CaFe$_{5}$O$_{7}$ [Cmcm, orthorhombic] was studied in r2SCAN+U, where its electric field gradient V$_{zz}$ at Ca equals 2.93 ×10²¹ V/m², its asymmetry parameter of the electric field gradient at Ca equals 0.67, its unsigned quadrupole coupling constant (QCC) of Ca equals 2.89 MHz and its highest zero-field quadrupole resonance frequency of the Ca nuclei equals 0.590 MHz.
Within r²SCAN, the 99Ru Mössbauer spectrum of Ru5IrGa6 [Immm] is found to have a mean isomer shift δ with respect to metallic ruthenium of -0.60 mm/s.
Within r²SCAN, K$_{5}$WO$_{6}$ [C2/m, monoclinic] is found to have a DOS(E$_{F}$) of 0.66 per eV per atom.
Within r²SCAN, SrYPt$_{2}$Ga$_{2}$ [P-3m1, trigonal] is found to have an electric field gradient V$_{zz}$ at Sr of -5.60 ×10²¹ V/m², an asymmetry parameter of the electric field gradient at Sr of 0.00, an unsigned quadrupole coupling constant (QCC) of Sr of 41.3 MHz, a highest zero-field quadrupole resonance frequency of the Sr nuclei of 6.88 MHz, an electric field gradient V$_{zz}$ at Y of -1.54 ×10²¹ V/m² and an asymmetry parameter of the electric field gradient at Y of 0.00.
C$_{7}$H$_{6}$AgI$_{2}$NS [P2$_{1}$/c, monoclinic] was studied in r2SCAN+rVV10, where its electric field gradient V$_{zz}$ at Ag equals -4.22 ×10²¹ V/m², its asymmetry parameter of the electric field gradient at Ag equals 0.87, its electric field gradient V$_{zz}$ at N equals -3.12 ×10²¹ V/m², its asymmetry parameter of the electric field gradient at N equals 0.70, its unsigned quadrupole coupling constant (QCC) of N equals 1.54 MHz and its highest zero-field quadrupole resonance frequency of the N nuclei equals 1.42 MHz.
Within r2SCAN+rVV10, Cs2KNp2S7 [I4/mmm] is found to have a D(E$_{F}$) with spin-orbit interaction of 0.25 per eV per atom.
Within r²SCAN, Tb$_{3}$NiGe$_{2}$ [Pnma, orthorhombic] (remark: metallic, and in good metals electrons carry most of the heat) is found to have a B/G of 1.71, a longitudinal acoustic velocity of 4.15 km s⁻¹, a transverse wave speed c$_{T}$ of 2.38 km s⁻¹, a mean sound velocity v$_{m}$ of 2.64 km s⁻¹, a Debye temperature of 279 K and a κ$_{min}$ of 0.62 W/m-K.
Within r2SCAN+rVV10, PuSn2F8 [C2/m] is found to have a m$_{h}$* at 10° from [10−1] of 1.1 m0, an effective mass of holes in the b direction of 2.3 m0 and a m$_{h}$* at 9° from [101] of 3.1 m0.